Calculated properties

Within HISS, a MgSnSi<sub>2</sub>O<sub>6</sub>(001) slab [No. 15] (thickness t = 5.1 Å) is found to have an electron affinity (EA) of 1.9 eV.

a MgCd<sub>2</sub>Zn<sub>2</sub>Se<sub>5</sub>(11-20) slab [No. 160] (thickness t = 4.1 Å) was studied in HSE, where its electron affinity (EA) equals 3.3 eV.

a CsNaPo(100) slab [No. 129] (thickness t = 13.4 Å) was studied in GGA-PBEsol, where its electron affinity (EA) equals 2.4 eV.

A two-dimensional structure of ordered GeSe<sub>0.5</sub>Te<sub>0.5</sub> (+0.75% in-plane biaxial strain) was studied in vdW-DF-cx (remark: doubtful), where its electron affinity (EA) equals 3.7 eV.

Within r²SCAN, an ordered CdS<sub>0.8</sub>Te<sub>0.2</sub>(100) slab [No. 119] (thickness t = 6.3 Å) is found to have an electron affinity (EA) of 4.0 eV.

Within sX-LDA, an alpha-LiNbWO<sub>6</sub>(100) slab (thickness t = 9.4 Å) is found to have an electron affinity (EA) of 5.0 eV.

A sheet of InSnSe3 was studied in GGA-PBEsol, where its electron affinity (EA) equals 4.8 eV.

Within GGA-PBEsol, a (11-20)-cut slab of In<sub>2</sub>Ga<sub>2</sub>P<sub>3</sub>As (~10 Å thick, indexed on the ordered crystal's axes, outermost As replaced by N) is found to have an electron affinity (EA) of 4.1 eV.

A two-dimensional structure of SnI<sub>2</sub>O<sub>6</sub>F<sub>2</sub> was studied in r²SCAN, where its electron affinity (EA) equals 3.5 eV.

Within r²SCAN, a sheet of SnGeTe2 [Pmc21] (3 layers) (remark: doubtful) is found to have an electron affinity (EA) of 3.4 eV.

a lithium hexafluorophosphate(001) slab [No. 225] (thickness t = 14.6 Å) was studied in r²SCAN+D4, where its electron affinity (EA) equals 1.5 eV.

Within GGA-PBEsol, a MgCd<sub>3</sub>S<sub>2</sub>Te<sub>2</sub>(010) slab [No. 8] (thickness t = 10.9 Å) is found to have an electron affinity (EA) of 4.0 eV.

S<sub>F</sub> in a sheet of AcFBrI (1/9 substitution) was studied in HISS (remark: doubtful), where its electron affinity (EA) equals 5.4 eV.

Within LDA, a zinc titanium nitride(010) slab [No. 33] (thickness t = 9.7 Å) is found to have an electron affinity (EA) of 3.0 eV.

A sheet of HfSe3 was studied in r²SCAN, where its electron affinity (EA) equals 4.8 eV.

The (001) surface of LiYF4 [I41/a] (10.7 Å film) was studied in r²SCAN, where its electron affinity (EA) equals 1.3 eV.